[r2SCAN] MgHf3N4 (100) surface [Pm-3m] (remark: on the MgHfN2 side of (100), next to Hf and N): dissociation barrier of adsorbed H2 (r2SCAN) = 0.46 eV, H2 dissociation barrier starting from the gas-phase molecule at the r2SCAN level = 0.328 eV, dissociative chemisorption energy of H2 with fragments on neighbouring sites at the r²SCAN level = -0.04 eV, transition-state energy E_TS for dissociative adsorption of H2 (r²SCAN) = 0.33 eV
[r2SCAN] Zr5Ge3 (0001) surface [P63/mcm] (remark: on the ZrGe side of (0001), next to Zr): dissociation barrier of adsorbed H2 (r2SCAN) = 0.11 eV, transition-state energy E_TS for dissociative adsorption of H2 (r²SCAN) = -0.21 eV
[r2SCAN] SrCu4As2 (10-17) surface [R-3m] (remark: on (10−17), next to Cu): dissociation barrier of adsorbed H2 (r2SCAN) = 0.41 eV, H2 dissociation barrier starting from the gas-phase molecule at the r2SCAN level = 0.309 eV, dissociative chemisorption energy of H2 with fragments on neighbouring sites at the r²SCAN level = -0.46 eV, transition-state energy E_TS for dissociative adsorption of H2 (r²SCAN) = 0.31 eV
[r2SCAN] La2GeS (001) surface [I41/amd] (remark: on (001), next to Ge and La): dissociation barrier of adsorbed H2 (r2SCAN) = 0.67 eV, H2 dissociation barrier starting from the gas-phase molecule at the r2SCAN level = 0.536 eV, dissociative chemisorption energy of H2 with fragments on neighbouring sites at the r²SCAN level = 0.53 eV, transition-state energy E_TS for dissociative adsorption of H2 (r²SCAN) = 0.54 eV
[r2SCAN] Zr3N2 (01-12) surface [R-3c] (remark: on (01−12), next to Zr): dissociation barrier of adsorbed H2 (r2SCAN) = 0.06 eV, dissociative chemisorption energy of H2 with fragments on neighbouring sites at the r²SCAN level = -1.54 eV, transition-state energy E_TS for dissociative adsorption of H2 (r²SCAN) = -0.34 eV
[r2SCAN] Zr3GaO (130) surface [Cmcm] (remark: on (130), next to Zr): dissociation barrier of adsorbed H2 (r2SCAN) = 0.10 eV, transition-state energy E_TS for dissociative adsorption of H2 (r²SCAN) = -0.39 eV
[r2SCAN] BaMg2In2 (103) surface [I4/mmm] (remark: on (103), next to Ba and In): dissociation barrier of adsorbed H2 (r2SCAN) = 0.31 eV, H2 dissociation barrier starting from the gas-phase molecule at the r2SCAN level = 0.238 eV, dissociative chemisorption energy of H2 with fragments on neighbouring sites at the r²SCAN level = -0.26 eV, transition-state energy E_TS for dissociative adsorption of H2 (r²SCAN) = 0.24 eV
[r2SCAN] Sc4TaN5 [Immm], (010) surface (remark: on (010), next to N and Sc): dissociation barrier of adsorbed H2 (r2SCAN) = 0.57 eV, H2 dissociation barrier starting from the gas-phase molecule at the r2SCAN level = 0.467 eV, dissociative chemisorption energy of H2 with fragments on neighbouring sites at the r²SCAN level = 0.29 eV, transition-state energy E_TS for dissociative adsorption of H2 (r²SCAN) = 0.47 eV
[r2SCAN] BaZnGe (0001) surface [P63/mmc] (remark: on (0001), next to Ba and Ge): dissociation barrier of adsorbed H2 (r2SCAN) = 0.02 eV, transition-state energy E_TS for dissociative adsorption of H2 (r²SCAN) = -0.07 eV, dissociative chemisorption energy of H2 with fragments on neighbouring sites at the r²SCAN level = -0.45 eV
[r2SCAN] BaTeS3 [Pnma], (011) surface (remark: on (011), next to Ba, S and Te): dissociation barrier of adsorbed H2 (r2SCAN) = 1.49 eV, H2 dissociation barrier starting from the gas-phase molecule at the r2SCAN level = 1.426 eV, transition-state energy E_TS for dissociative adsorption of H2 (r²SCAN) = 1.43 eV
[r2SCAN] ZrMoN (001) surface [P4/nmm] (remark: on (001), next to N and Zr): dissociation barrier of adsorbed H2 (r2SCAN) = 0.77 eV, H2 dissociation barrier starting from the gas-phase molecule at the r2SCAN level = 0.598 eV, dissociative chemisorption energy of H2 with fragments on neighbouring sites at the r²SCAN level = 0.55 eV, transition-state energy E_TS for dissociative adsorption of H2 (r²SCAN) = 0.60 eV
[r2SCAN] alpha-Ta2C [P-3m1], (01-11) surface (remark: on (01−11), next to Ta): dissociation barrier of adsorbed H2 (r2SCAN) = 0.08 eV, dissociative chemisorption energy of H2 with fragments on neighbouring sites at the r²SCAN level = -0.81 eV, transition-state energy E_TS for dissociative adsorption of H2 (r²SCAN) = -0.18 eV
[r2SCAN] orthorhombic YCrO3 (100) surface (remark: on (100), next to Cr and O): dissociation barrier of adsorbed H2 (r2SCAN) = 0.36 eV, H2 dissociation barrier starting from the gas-phase molecule at the r2SCAN level = 0.19 eV, transition-state energy E_TS for dissociative adsorption of H2 (r²SCAN) = 0.19 eV
[r2SCAN] ScHf2N3 (010) surface [Immm] (remark: on (010), next to Hf and N): dissociation barrier of adsorbed H2 (r2SCAN) = 0.66 eV, H2 dissociation barrier starting from the gas-phase molecule at the r2SCAN level = 0.557 eV, dissociative chemisorption energy of H2 with fragments on neighbouring sites at the r²SCAN level = 0.34 eV, transition-state energy E_TS for dissociative adsorption of H2 (r²SCAN) = 0.56 eV
[r2SCAN] Mg2TeSe [R3m], (11-20) surface (remark: on (11−20), next to Mg and Te): dissociation barrier of adsorbed H2 (r2SCAN) = 1.61 eV, H2 dissociation barrier starting from the gas-phase molecule at the r2SCAN level = 1.496 eV, dissociative chemisorption energy of H2 with fragments on neighbouring sites at the r²SCAN level = 1.47 eV, transition-state energy E_TS for dissociative adsorption of H2 (r²SCAN) = 1.50 eV
[r2SCAN] CsScW2O8 [P-3m1], (0001) surface (remark: on (0001), next to Cs, O and W): dissociation barrier of adsorbed H2 (r2SCAN) = 1.75 eV, H2 dissociation barrier starting from the gas-phase molecule at the r2SCAN level = 1.689 eV, transition-state energy E_TS for dissociative adsorption of H2 (r²SCAN) = 1.69 eV
[r2SCAN] Zr5Pb3Te (10-10) surface [P63/mcm] (remark: on the Zr side of (10−10), next to Zr): dissociation barrier of adsorbed H2 (r2SCAN) = 0.06 eV, transition-state energy E_TS for dissociative adsorption of H2 (r²SCAN) = -0.49 eV, dissociative chemisorption energy of H2 with fragments on neighbouring sites at the r²SCAN level = -2.82 eV
[r2SCAN] wurtzite MgSe [P63mc], (10-10) surface (remark: on (10−10), next to Mg and Se): dissociation barrier of adsorbed H2 (r2SCAN) = 1.66 eV, H2 dissociation barrier starting from the gas-phase molecule at the r2SCAN level = 1.537 eV, dissociative chemisorption energy of H2 with fragments on neighbouring sites at the r²SCAN level = 1.30 eV, transition-state energy E_TS for dissociative adsorption of H2 (r²SCAN) = 1.54 eV
[r2SCAN] Zr3O (11-21) surface [P6322] (remark: on the first side of (11−21), next to Zr): dissociation barrier of adsorbed H2 (r2SCAN) = 0.03 eV, dissociative chemisorption energy of H2 with fragments on neighbouring sites at the r²SCAN level = -2.32 eV, transition-state energy E_TS for dissociative adsorption of H2 (r²SCAN) = -0.50 eV
[r2SCAN] Ti3O3N2 (110) surface [Cmcm] (remark: on (110), next to N and Ti): dissociation barrier of adsorbed H2 (r2SCAN) = 0.73 eV, H2 dissociation barrier starting from the gas-phase molecule at the r2SCAN level = 0.619 eV, dissociative chemisorption energy of H2 with fragments on neighbouring sites at the r²SCAN level = -0.05 eV, transition-state energy E_TS for dissociative adsorption of H2 (r²SCAN) = 0.62 eV
[r2SCAN] Sc3As2 (013) surface [Pnma] (remark: on (013), next to Sc): dissociation barrier of adsorbed H2 (r2SCAN) = 0.20 eV, dissociative chemisorption energy of H2 with fragments on neighbouring sites at the r²SCAN level = -2.33 eV, transition-state energy E_TS for dissociative adsorption of H2 (r²SCAN) = -0.07 eV
[r2SCAN] Al2GeSe (110) surface [I-42d] (remark: on (110), nearest to Al and Ge): dissociation barrier of adsorbed H2 (r2SCAN) = 0.43 eV, H2 dissociation barrier starting from the gas-phase molecule at the r2SCAN level = 0.374 eV, transition-state energy E_TS for dissociative adsorption of H2 (r²SCAN) = 0.37 eV
[r2SCAN] Y3AlN [Pm-3m], (100) surface (remark: on the Y2N side of (100), next to Y): dissociation barrier of adsorbed H2 (r2SCAN) = 0.24 eV, dissociative chemisorption energy of H2 with fragments on neighbouring sites at the r²SCAN level = -2.15 eV, transition-state energy E_TS for dissociative adsorption of H2 (r²SCAN) = -0.03 eV
[r2SCAN] SrMg8Al4 (100) surface [I4/mmm] (remark: on the SrMg4 side of (100), next to Mg and Sr): dissociation barrier of adsorbed H2 (r2SCAN) = 0.60 eV, H2 dissociation barrier starting from the gas-phase molecule at the r2SCAN level = 0.501 eV, dissociative chemisorption energy of H2 with fragments on neighbouring sites at the r²SCAN level = -0.82 eV, transition-state energy E_TS for dissociative adsorption of H2 (r²SCAN) = 0.50 eV